First-principles data

| crystal | symmetry | case | functional | outward relaxation of surface Sn atoms relative to the slab center [Å] |
|---|---|---|---|---|
| (110)-oriented Ba₃Sn₅ surface | Cmcm | Sn-terminated, with Ba beneath | r2SCAN meta-GGA | -0.05 |